Ga₃AsS₃ [#38] was studied in r²SCAN, where its mass per unit volume equals 4.01 g/cm3, its formation energy ΔEcp relative to the most competing phases equals 18 meV per atom and its cohesive energy of the solid equals 3.59 eV atom⁻¹.
Within r²SCAN, Hf2O [P-3m1] is found to have a phonon-limited resistivity at 300 K along the most conductive direction (r2SCAN) of 14.36 μΩ cm, a ratio of the largest to the smallest principal resistivity calculated with r2SCAN of 2.12, a ρph(77 K) from Ziman's formula with r2SCAN of 2.96 μΩ cm, a r2SCAN relative temperature coefficient of the electron-phonon resistivity, d(ln ρ)/dT, at 300 K of 0.38 % per K, a τ_Drude (300 K, r2SCAN) of 11.6 fs and a r2SCAN plasma frequency of 4.36 eV.
Within HSE, lithium calcium silicate (Li₂CaSiO₄) [#31] is found to have a calculated energy band gap of 6.8 eV.
defect chalcopyrite CdGa2Se4 [I-4] was studied in r²SCAN, where its high-frequency dielectric constant ε∞ (r2SCAN) equals 6.64. Experiment gives it an electronic permittivity of 6.2 (along c).